r-boron nitride, free-standing 2D crystal, 2 layers; HSE06@PBE (remark: doubtful); electron affinity (EA) 0.84 eV [experimental value: BN (cubic, F-43m): electron affinity = -0.3 eV]
zinc-blende cadmium telluride (F-43m), (110)-oriented surface, 9.4 Å film; revPBE+D3(BJ); electron affinity (EA) 3.76 eV [experimental value: CdTe (F-43m): electron affinity = 4.4 eV (approximate value)]
Ga₄TeSeS₂, free-standing 2D crystal; DFT-LDA (remark: doubtful); electron affinity (EA) 4.30 eV
rock-salt germanium telluride, (100)-oriented surface, 12.0 Å film; PBEsol+SOC (remark: doubtful: the cells may differ in a second way, such as a distortion that only some of them made, so their differences needn't come from the stated change); electron affinity (EA) 3.80 eV [experimental value: GeTe (R3m): electron affinity = 4.2 eV (2e+20 carriers per cm³, from Al-Al2O3-GeTe junction, tunnelling)]